First-principles data

## otherwise H-saturated Si(001)(2×1), reaction PH2C(CH3)3(g) → PHC(CH3)3* + H* (dissociative adsorption) at the two atoms of one dimer (bare Si and bare Si), surface supercell of 2.36 nm²
RPBE//r2SCAN+rVV10 results
remark: r2SCAN+rVV10 missed its lab check on barriers
transition-state energy relative to the adsorbed state: 0.47 eV
ETS relative to separated reactants: -0.12 eV
reverse barrier: 1.38 eV

## amorphous Si3N4 with F and NH surface densities of 4.3 and 4.3 nm⁻², respectively, etch step (*N)2SiF2 + CH3F(g) → (*N)SiF3 + *N(CH3) (CH3F breaking the Si-N back bond; once the site has reacted with 1 HF), cleavage of the 1.72 Å bond of the Si initially coordinated by F at 1.58 and 1.58 Å and N at 1.72 and 1.74 Å, cell area 1.16 nm²
r2SCAN+rVV10 results
remark: this method missed its lab check on barriers; its edge-sharing tetrahedra may be unusually reactive; one patch of a glass that a learned potential made; one site of one small amorphous model; the surface is metastable, as it has a lower form
intrinsic activation barrier (referenced to the adsorbed reactants): 2.73 eV
TS energy relative to isolated reactants: 2.34 eV
reverse barrier: 3.42 eV
overall energy barrier (largest rise from any state to a later one): 2.73 eV

## clean Ge(001)-2x1, reaction SiH4(g) → SiH3* + H* (dissociative adsorption) at the two atoms of one dimer (bare Ge and bare Ge), surface supercell of 2.56 nm²
r2SCAN+rVV10 results
remark: this method missed its lab check on barriers
transition-state energy relative to the adsorbed state: 0.57 eV
ETS relative to separated reactants: 0.20 eV
reverse barrier: 1.74 eV
overall energy barrier (largest rise from any state to a later one): 0.57 eV

## Cl-covered Si(001)-2×1, strained by +3.0% in its plane, reaction Ge (second layer) + Si (top layer) → Ge (top layer) + Si (second layer) (direct exchange between the top two layers; the two bonded atoms swap places directly, with no adatom or vacancy to help), surface supercell of 2.51 nm²
RPBE//r2SCAN+rVV10 results
remark: not checked against measurements
energy barrier: 3.26 eV
reverse barrier: 2.97 eV

## hydroxylated m-ZrO2(-111) with 4.5 bridging OH groups per nm², reaction O-H* + O-Zr(C5H5)(NMe2)2* → (O)2Zr(C5H5)(NMe2)* + HNMe2 (later ligand exchange; following O-H* + ZrCp(NMe2)3 → O-Zr(C5H5)(NMe2)2* + HNMe2; the grafted Zr is bonded to two O of the surface), surface supercell of 1.33 nm²
r2SCAN+rVV10 results
remark: this method missed its lab check on barriers; a higher saddle may lie on the way; may be largely strain
energy barrier: 0.83 eV
reverse activation energy from the adsorbed products: 0.67 eV

## clean (0001) facet of Ru, reaction HfCl4 → HfCl3* + Cl*, supercell area of 1.01 nm²
RPBE//r2SCAN+rVV10 results
remark: r2SCAN+rVV10 missed its lab check on barriers; the saddle may be that of another motion
ΔE‡ (from the adsorbed state): 0.16 eV
ETS relative to the separated reactants: -0.45 eV

## TiN(111), with a full layer of O in the places of the next N, and H on one O in three, reaction O-H* + Ru(EtCp)(NC4H4) → O-Ru(NC4H4)* + EtCpH (Ru(EtCp)(NC4H4) = (ethylcyclopentadienyl)(pyrrolyl)ruthenium), 0.93 nm² cell
rev-vdW-DF2//r2SCAN+rVV10 results
remark: r2SCAN+rVV10 missed its lab check on barriers; the path was followed in a higher electronic state
ΔE‡ (from the adsorbed state): 2.41 eV
ETS relative to the separated reactants: 1.18 eV

## amorphous SiO2 with an OH coverage of 4.1 nm⁻², etch step (*O)2Si(OH)2 + HF(g) → (*O)SiF(OH)2 + *OH (HF breaking the Si-O back bond), Si site, starting Si-O bonds (Å): 1.60, 1.63, 1.64, 1.64, cell 1.45 nm²
rev-vdW-DF2//r2SCAN+rVV10 results
remark: r2SCAN+rVV10 missed its lab check on barriers; one patch of a glass that a learned potential made; one site of one small amorphous model; the surface is metastable, as it has a lower form
ΔE‡ relative to the adsorbed state: 1.03 eV
transition state energy with respect to the separated reactants: 0.46 eV

## hydrogen-covered 4H-SiC(11-20), reaction CH3(g) + H* → CH4(g) (abstraction by a radical) at a surface Si atom, surface supercell of 1.07 nm²
ωB97M-V//r2SCAN+rVV10 results
remark: r2SCAN+rVV10 missed its lab check on barriers
transition-state energy relative to the adsorbed state: 0.35 eV
ETS relative to separated reactants: 0.19 eV
reverse activation energy from the adsorbed products: 1.05 eV
max(Ej − Ei) over all states i and later states j of the reaction path, including the desorbed state: 0.35 eV

## fluorinated (0001)-oriented alpha-phase Al2O3, fluorine areal density 10.2×10¹⁴ cm⁻², ligand transfer F* + AlCl(CH3)2 → CH3* + AlFCl(CH3), which hands CH3 to a top Al atom (originally bonded to 2 O and 2 F), cell area 1.37 nm²
ωB97M-V//r2SCAN+rVV10 results
remark: r2SCAN+rVV10 missed its lab check on barriers; a higher saddle may lie on the way; the starting site has a lower form
ΔE‡ relative to the adsorbed state: 0.69 eV
transition state energy with respect to the separated reactants: -0.95 eV
reverse activation energy from the adsorbed products: 0.50 eV
largest cumulative energy rise from any state to a later one on the reaction and desorption pathway: 1.33 eV

## H-covered Si(001)-2×1, with one As atom in the nearest like top site that isn't bonded to the site, reaction H* + H* → H2(g) (recombinative desorption) at neighbouring atoms of two dimers in one row (Si-H and Si-H), no H on As, 2.36 nm² cell
ωB97M-V//r2SCAN+rVV10 results
remark: r2SCAN+rVV10 missed its lab check on barriers
energy barrier: 2.85 eV
reverse activation energy from the adsorbed products: 0.20 eV
max(Ej − Ei) over all states i and later states j of the reaction path, including the desorbed state: 2.85 eV

## clean GaN (10-10), reaction NH3(g) → NH2* + H* (dissociative adsorption; NH2 goes to the Ga atom and H to the N atom) at two bonded surface atoms (bare Ga and bare N), surface supercell of 1.32 nm²
rev-vdW-DF2//r2SCAN+rVV10 results
remark: r2SCAN+rVV10 missed its lab check on barriers
transition-state energy relative to the adsorbed state: 0.83 eV
ETS relative to separated reactants: -0.68 eV